HfMo₂ (space group Fd-3m); r2SCAN + spin-orbit coupling + Boltzmann transport (remark: the same calculation in r2SCAN missed its lab check); resistivity due to electron-phonon scattering at 295 K 12.1 micro-ohm cm; resistivity due to electron-phonon scattering at 373 K 15.6 micro-ohm cm; resistivity due to electron-phonon scattering at 673 K 29.2 micro-ohm cm
reaction Co(Cp)* → Co(cyclo[CCHCHCHCH])* + H* on Co/Si-terminated CoSi(100); rev-vdW-DF2; d(C–H) at the transition state for the bond being cleaved 1.75 Å; magnitude of the imaginary frequency at the transition state in the rigid-slab approximation 651 cm^-1; net QTAIM charge on the adsorbate in the transition state -0.48 e; ZPE(TS) − ZPE(reactant state) -0.15 eV
β-Si₃N₄, Hf incorporated on the Si sublattice (Hf_Si), lowest-energy structure taken separately for each charge; r²SCAN (remark: not checked against measurements); lowest eigenvalue of the elastic dipole tensor in charge state 0 (positive for lattice expansion) 13.8 eV; middle principal value of the elastic dipole tensor Pij at q = 0 (positive = expands the crystal) 20.8 eV; elastic dipole tensor, max. principal value (q = 0, > 0 for expansion) 24.0 eV
Si0.5Ge0.5(100)-(2×1), with one Cl on each dimer atom; r2SCAN ΔSCF on r2SCAN+rVV10 geometries (remark: one random arrangement of the alloy); vacuum-referenced Si 2p3/2 XPS binding energy of the interior component at a depth of roughly 6 Å (calibrated to a single measured peak) 105.31 eV
HF₂⁻ attack on SiH₃-H in water leading to Si–H cleavage, associative attack at 1 molar etchant, with 3 more water molecules included explicitly; B3LYP-D4/C-PCM (remark: this method missed its lab check); free energy rise between the two structures that determine the ωB97M-V barrier (25 °C) 76.0 kJ/mol
isolated system of one neutral calcium atom and one neutral gallium atom, energetically most favorable electronic state identified; scalar-relativistic r2SCAN; energy separation of the two lowest-lying electronic configurations found at an internuclear distance of 1.6 Å 0.09 eV; energy separation of the two lowest-lying electronic configurations found at an internuclear distance of 1.8 Å 0.31 eV; energy separation of the two lowest-lying electronic configurations found at an internuclear distance of 2 Å 0.75 eV; energy separation of the two lowest-lying electronic configurations found at an internuclear distance of 2.4 Å 0.55 eV; energy separation of the two lowest-lying electronic configurations found at an internuclear distance of 2.6 Å 0.18 eV
BF* + H* → HF* + B* on Ir(211); harmonic transition-state theory on RPBE//rev-vdW-DF2; log10(kf/s⁻¹) at 200 °C, per site at unit coverages -7.6; log10(kf/s⁻¹) at 300 °C, per site at unit coverages -3.9; log10(kf/s⁻¹) at 400 °C, per site at unit coverages -1.3; log10(k_rev/s⁻¹) at 300 °C, per site at unit coverages 10.3
SiC (space group P6₃mc), single Shockley stacking fault (3,1) on (0001), 4H polytype, Zhdanov stacking sequence running towards the silicon face, with the in-plane lattice under 2% biaxial compression; r²SCAN; dilatation normal to the fault plane 0.001 Å; fault-induced potential step ΔV (electron potential energy), crossing towards the cation face 0.002 eV